tetragonal TiNbGa2As2 in P4mm, on the lattice of TiNbSi2As2 / LDA / calculated band gap Eg: 0.00 eV